{"formula": "O-deficient, Ca-doped monoclinic Hf0.5Zr0.5O2 (P21/c), 3.12% of cation sites holding Ca and 1.56% of O sites empty for charge neutrality", "case": "Zr16Hf15CaO63 SQS supercell, one configuration, matched to the polar phase's (001) plane at -3% biaxial strain, own lowest-energy orientation", "xc": "DFT-LDA", "remark": "not checked against measurements", "minimum pseudocubic lattice parameter [Å]": 4.851, "median of the three pseudocubic lattice parameters [Å]": 5.043, "length of the longest pseudocubic cell edge [Å]": 5.365}
{"formula": "antipolar Pbca phase of HfO2 with Fe substituted on 18.8% of the cation sites and 4.69% of the O sites vacant for charge compensation", "case": "zero external stress, random alloy modelled by one Hf26Fe6O61 SQS", "xc": "r²SCAN", "remark": "not checked against measurements", "minimum pseudocubic lattice parameter [Å]": 4.992, "median of the three pseudocubic lattice parameters [Å]": 5.050, "length of the longest pseudocubic cell edge [Å]": 5.194}
{"formula": "tetragonal (P42/nmc) HfO2 with Gd on 6.25% of the cation sites and compensating vacancies on 1.56% of the O sites", "case": "clamped to the polar phase's (111) plane at -2% biaxial strain, in its own lowest orientation, one quasi-random Hf30Gd2O63 cell", "xc": "r2SCAN+rVV10", "remark": "not checked against measurements; the tetragonal cell is distorted, and is tetragonal only on average", "minimum pseudocubic lattice parameter [Å]": 5.073, "median of the three pseudocubic lattice parameters [Å]": 5.093, "length of the longest pseudocubic cell edge [Å]": 5.213}
{"formula": "Al-Ta co-doped m-ZrO2 (P21/c), 6.25 cat% Al and 6.25 cat% Ta", "case": "Zr28Al2Ta2O64 SQS supercell, one configuration, matched to the polar phase's (001) plane at +2% biaxial strain, own lowest-energy orientation", "xc": "r²SCAN", "remark": "not checked against measurements", "minimum pseudocubic lattice parameter [Å]": 5.119, "median of the three pseudocubic lattice parameters [Å]": 5.131, "length of the longest pseudocubic cell edge [Å]": 5.401}
{"formula": "tetragonal P42/nmc ZrO2 with Ca and Nb substituting 3.12% and 6.25% of the cations, respectively", "case": "zero external stress, random alloy modelled by one Zr29Nb2CaO64 SQS", "xc": "r2SCAN+rVV10", "remark": "not checked against measurements", "minimum pseudocubic lattice parameter [Å]": 5.080, "median of the three pseudocubic lattice parameters [Å]": 5.093, "length of the longest pseudocubic cell edge [Å]": 5.192}
{"formula": "monoclinic (P21/c) HfO2 with Y on 6.25% of the cation sites and compensating vacancies on 1.56% of the O sites, with the dopants filling adjacent cation planes in turn, normal to the polar phase's b axis", "case": "stress-free, Hf30Y2O63 cell", "xc": "GGA-PBEsol", "minimum pseudocubic lattice parameter [Å]": 5.120, "median of the three pseudocubic lattice parameters [Å]": 5.188, "length of the longest pseudocubic cell edge [Å]": 5.288}
{"formula": "Pbcn-phase HfO2", "case": "epitaxial constraint: polar phase (011), biaxial strain +1%, orientation chosen by lowest energy for this phase", "xc": "r2SCAN+rVV10", "remark": "not checked against measurements", "minimum pseudocubic lattice parameter [Å]": 4.862, "median of the three pseudocubic lattice parameters [Å]": 5.283, "length of the longest pseudocubic cell edge [Å]": 5.561}
{"formula": "tetragonal (P42/nmc) HfO2 with Ce on 6.25% of the cation sites", "case": "clamped to the polar phase's (111) plane at +2% biaxial strain, in its own lowest orientation, one quasi-random Hf30Ce2O64 cell", "xc": "DFT-LDA", "remark": "not checked against measurements; the tetragonal cell is distorted, and is tetragonal only on average", "minimum pseudocubic lattice parameter [Å]": 5.035, "median of the three pseudocubic lattice parameters [Å]": 5.084, "length of the longest pseudocubic cell edge [Å]": 5.163}
{"formula": "titanium-doped Hf0.5Zr0.5O2, antipolar orthorhombic phase (Pbca), dopant concentration 6.25% of cation sites", "case": "Hf15Zr15Ti2O64 SQS supercell, one configuration, matched to the polar phase's (111) plane at +3% biaxial strain, own lowest-energy orientation", "xc": "r2SCAN+rVV10", "remark": "not checked against measurements", "minimum pseudocubic lattice parameter [Å]": 5.067, "median of the three pseudocubic lattice parameters [Å]": 5.110, "length of the longest pseudocubic cell edge [Å]": 5.294}
{"formula": "Sn-doped tetragonal ZrO2 (P42/nmc) with 3.12% of the cation sites substituted", "case": "zero external stress, random alloy modelled by one Zr31SnO64 SQS", "xc": "HSE", "remark": "not checked against measurements", "minimum pseudocubic lattice parameter [Å]": 5.075, "median of the three pseudocubic lattice parameters [Å]": 5.075, "length of the longest pseudocubic cell edge [Å]": 5.210}
{"formula": "antipolar Pbca phase of ZrO2 with Cd substituted on 9.38% of the cation sites and 4.69% of the O sites vacant for charge compensation", "case": "zero external stress, random alloy modelled by one Zr29Cd3O61 SQS", "xc": "r2SCAN+rVV10", "remark": "not checked against measurements", "minimum pseudocubic lattice parameter [Å]": 5.063, "median of the three pseudocubic lattice parameters [Å]": 5.132, "length of the longest pseudocubic cell edge [Å]": 5.217}
{"formula": "Hf0.75Zr0.25O2 in the tetragonal P42/nmc structure with Sc replacing 6.25% of the cations, charge-balanced by vacancies on 1.56% of the O sites", "case": "zero external stress, random alloy modelled by one Hf23Zr7Sc2O63 SQS", "xc": "DFT-LDA", "remark": "not checked against measurements", "minimum pseudocubic lattice parameter [Å]": 5.008, "median of the three pseudocubic lattice parameters [Å]": 5.008, "length of the longest pseudocubic cell edge [Å]": 5.080}
{"formula": "ZrO2:Ca (Pca2₁, 3.12% cation-site substitution, 1.56% of O sites vacant for charge balance)", "case": "Zr31CaO63 SQS supercell, one configuration, matched to the polar phase's (001) plane at -2% biaxial strain, own lowest-energy orientation", "xc": "DFT-LDA", "remark": "not checked against measurements", "minimum pseudocubic lattice parameter [Å]": 4.920, "median of the three pseudocubic lattice parameters [Å]": 5.110, "length of the longest pseudocubic cell edge [Å]": 5.240}
{"formula": "ZrO2 in the tetragonal P42/nmc structure with Sc replacing 6.25% of the cations, charge-balanced by vacancies on 1.56% of the O sites", "case": "Zr30Sc2O63 SQS supercell, one configuration, matched to the polar phase's (001) plane at -1% biaxial strain, own lowest-energy orientation", "xc": "DFT-LDA", "remark": "not checked against measurements", "minimum pseudocubic lattice parameter [Å]": 4.965, "median of the three pseudocubic lattice parameters [Å]": 5.036, "length of the longest pseudocubic cell edge [Å]": 5.149}
{"formula": "P42/nmc HfO2 with 75 cation% Zr layered plane by plane into adjacent cation planes normal to the polar phase's c-axis", "case": "unstrained Zr24Hf8O64 supercell", "xc": "r2SCAN+rVV10", "minimum pseudocubic lattice parameter [Å]": 5.073, "median of the three pseudocubic lattice parameters [Å]": 5.073, "length of the longest pseudocubic cell edge [Å]": 5.195}
{"formula": "antipolar orthorhombic (Pbca) Hf0.5Zr0.5O2", "case": "clamped to the polar phase's (111) plane at -1% biaxial strain, in its own lowest orientation, one quasi-random Hf16Zr16O64 cell", "xc": "r2SCAN+rVV10", "remark": "not checked against measurements", "minimum pseudocubic lattice parameter [Å]": 5.002, "median of the three pseudocubic lattice parameters [Å]": 5.048, "length of the longest pseudocubic cell edge [Å]": 5.222}
{"formula": "antipolar orthorhombic (Pbca) HfO2 with Al on 6.25% of the cation sites and compensating vacancies on 1.56% of the O sites", "case": "stress-free, one quasi-random Hf30Al2O63 cell", "xc": "DFT-LDA", "remark": "not checked against measurements", "minimum pseudocubic lattice parameter [Å]": 4.939, "median of the three pseudocubic lattice parameters [Å]": 4.978, "length of the longest pseudocubic cell edge [Å]": 5.146}
{"formula": "6.25% Ge-substituted monoclinic ZrO2, P21/c, with dopant layers occupying successive neighbouring cation planes perpendicular to c of the polar phase", "case": "unstrained Zr30Ge2O64 supercell", "xc": "HSE", "remark": "not checked against measurements", "minimum pseudocubic lattice parameter [Å]": 5.131, "median of the three pseudocubic lattice parameters [Å]": 5.147, "length of the longest pseudocubic cell edge [Å]": 5.354}
{"formula": "O-deficient, Ca-doped monoclinic HfO2 (P21/c), 3.12% of cation sites holding Ca and 1.56% of O sites empty for charge neutrality", "case": "Hf31CaO63 SQS supercell, one configuration, matched to the polar phase's (111) plane at -1% biaxial strain, own lowest-energy orientation", "xc": "GGA-PBEsol", "remark": "not checked against measurements; the monoclinic phase is strongly distorted", "minimum pseudocubic lattice parameter [Å]": 5.042, "median of the three pseudocubic lattice parameters [Å]": 5.152, "length of the longest pseudocubic cell edge [Å]": 5.367}
{"formula": "Ce-doped tetragonal Hf0.5Zr0.5O2 (P42/nmc) with 6.25% of the cation sites substituted", "case": "zero external stress, random alloy modelled by one Hf15Zr15Ce2O64 SQS", "xc": "GGA-PBEsol", "minimum pseudocubic lattice parameter [Å]": 5.077, "median of the three pseudocubic lattice parameters [Å]": 5.082, "length of the longest pseudocubic cell edge [Å]": 5.186}
{"formula": "O-deficient, Zn-doped monoclinic ZrO2 (P21/c), 3.12% of cation sites holding Zn and 1.56% of O sites empty for charge neutrality", "case": "Zr31ZnO63 SQS supercell, one configuration, matched to the polar phase's (111) plane at +2% biaxial strain, own lowest-energy orientation", "xc": "r2SCAN+rVV10", "remark": "not checked against measurements", "minimum pseudocubic lattice parameter [Å]": 4.982, "median of the three pseudocubic lattice parameters [Å]": 5.130, "length of the longest pseudocubic cell edge [Å]": 5.338}
{"formula": "P21/c-phase Hf0.5Zr0.5O2 with 6.25% of cation sites La, 3.12% of cation sites Ge and 1.56% of O sites vacant to compensate charge", "case": "zero external stress, random alloy modelled by one Zr15Hf14La2GeO63 SQS", "xc": "HSE", "remark": "not checked against measurements", "minimum pseudocubic lattice parameter [Å]": 5.164, "median of the three pseudocubic lattice parameters [Å]": 5.191, "length of the longest pseudocubic cell edge [Å]": 5.351}
{"formula": "polar orthorhombic (Pca21) ZrO2 with Mg on 3.12% of the cation sites and compensating vacancies on 1.56% of the O sites", "case": "clamped to the polar phase's (111) plane at 0% biaxial strain, in its own lowest orientation, one quasi-random Zr31MgO63 cell", "xc": "DFT-LDA", "remark": "not checked against measurements", "minimum pseudocubic lattice parameter [Å]": 5.020, "median of the three pseudocubic lattice parameters [Å]": 5.038, "length of the longest pseudocubic cell edge [Å]": 5.205}
{"formula": "Hf0.5Zr0.5O2 in the tetragonal P42/nmc structure with Zn replacing 3.12% of the cations, charge-balanced by vacancies on 1.56% of the O sites", "case": "zero external stress, random alloy modelled by one Zr16Hf15ZnO63 SQS", "xc": "r2SCAN+rVV10", "remark": "not checked against measurements", "minimum pseudocubic lattice parameter [Å]": 5.069, "median of the three pseudocubic lattice parameters [Å]": 5.069, "length of the longest pseudocubic cell edge [Å]": 5.182}
{"formula": "monoclinic (P21/c) Hf0.5Zr0.5O2 with Ce on 6.25% of the cation sites", "case": "clamped to the polar phase's (111) plane at +3% biaxial strain, in its own lowest orientation, one quasi-random Hf15Zr15Ce2O64 cell", "xc": "r²SCAN", "remark": "not checked against measurements", "minimum pseudocubic lattice parameter [Å]": 5.022, "median of the three pseudocubic lattice parameters [Å]": 5.186, "length of the longest pseudocubic cell edge [Å]": 5.373}
{"formula": "germanium-doped Hf0.5Zr0.5O2 in the polar Pca2_1 phase, Ge on 6.25% of cation sites", "case": "Hf15Zr15Ge2O64 SQS supercell, one configuration, matched to the polar phase's (001) plane at 0% biaxial strain, own lowest-energy orientation", "xc": "r2SCAN+rVV10", "remark": "not checked against measurements", "minimum pseudocubic lattice parameter [Å]": 5.018, "median of the three pseudocubic lattice parameters [Å]": 5.051, "length of the longest pseudocubic cell edge [Å]": 5.278}
{"formula": "antipolar orthorhombic (Pbca) HfO2 with Ni on 3.12% of the cation sites and compensating vacancies on 1.56% of the O sites", "case": "stress-free, one quasi-random Hf31NiO63 cell", "xc": "r2SCAN+rVV10", "remark": "not checked against measurements", "minimum pseudocubic lattice parameter [Å]": 4.986, "median of the three pseudocubic lattice parameters [Å]": 5.058, "length of the longest pseudocubic cell edge [Å]": 5.214}
{"formula": "antipolar Pbca phase of Hf0.5Zr0.5O2 with Mg substituted on 3.12% of the cation sites and 1.56% of the O sites vacant for charge compensation", "case": "Zr16Hf15MgO63 SQS supercell, one configuration, matched to the polar phase's (111) plane at 0% biaxial strain, own lowest-energy orientation", "xc": "r2SCAN+rVV10", "remark": "not checked against measurements", "minimum pseudocubic lattice parameter [Å]": 5.024, "median of the three pseudocubic lattice parameters [Å]": 5.076, "length of the longest pseudocubic cell edge [Å]": 5.244}
{"formula": "tetragonal (P42/nmc) HfO2 with Si on 3.12% of the cation sites and Ti on 3.12% of the cation sites", "case": "stress-free, one quasi-random Hf30SiTiO64 cell", "xc": "HSE", "remark": "not checked against measurements; the tetragonal cell is distorted, and is tetragonal only on average", "minimum pseudocubic lattice parameter [Å]": 5.052, "median of the three pseudocubic lattice parameters [Å]": 5.054, "length of the longest pseudocubic cell edge [Å]": 5.199}
{"formula": "antipolar Pbca phase of Hf0.5Zr0.5O2 with Y substituted on 6.25% of the cation sites and 1.56% of the O sites vacant for charge compensation", "case": "Hf15Zr15Y2O63 SQS supercell, one configuration, matched to the polar phase's (001) plane at 0% biaxial strain, own lowest-energy orientation", "xc": "GGA-PBEsol", "remark": "not checked against measurements", "minimum pseudocubic lattice parameter [Å]": 5.050, "median of the three pseudocubic lattice parameters [Å]": 5.074, "length of the longest pseudocubic cell edge [Å]": 5.253}
{"formula": "P21/c-phase HfO2 with 6.25% of cation sites Al, 3.12% of cation sites Ce and 1.56% of O sites vacant to compensate charge", "case": "zero external stress, random alloy modelled by one Hf29Al2CeO63 SQS", "xc": "r2SCAN+rVV10", "remark": "not checked against measurements", "minimum pseudocubic lattice parameter [Å]": 5.094, "median of the three pseudocubic lattice parameters [Å]": 5.158, "length of the longest pseudocubic cell edge [Å]": 5.253}
{"formula": "monoclinic (P21/c) Hf0.5Zr0.5O2 with C on 12.5% of the cation sites", "case": "stress-free, one quasi-random Hf14Zr14C4O64 cell", "xc": "GGA-PBEsol", "remark": "not checked against measurements", "minimum pseudocubic lattice parameter [Å]": 5.128, "median of the three pseudocubic lattice parameters [Å]": 5.186, "length of the longest pseudocubic cell edge [Å]": 5.322}